CdSe (cadmium selenide) (No. 194), (11-20) face, thickness t = 10.2 Å by PBEsol+D3(BJ) => computed energy band gap 0.68 eV [expt.: CdSe (P63mc): band gap = 1.75 eV (n-type)]
Cu3PtAl12 (Im-3m) by DFT-PBE => D(E) averaged from about 0.4 eV below to about 0.4 eV above E$_F$ 0.344 states/eV per atom, energy of mixing ΔE$_{mix}$ (reference states: CuAl$_3$ and PtAl$_3$, both in space group Pm-3m) -5.227 meV per atom
zinc-blende cadmium telluride by PBE+D3(BJ) => v$_L$ (polycrystal) 3.149 km s⁻¹, polycrystalline shear wave velocity 1.489 km s⁻¹, Debye temperature Θ$_D$ from the average sound velocity 152.3 K [expt.: longitudinal speed of sound = 3.4 km/s (zincblende, 300 K), transverse speed of sound = 1.7 km/s (zincblende, 300 K), Debye temperature = 162 K (cubic, 300 K)]
ZrSnSi2O8 (Immm) by DFT-PBE => static relative permittivity 19.4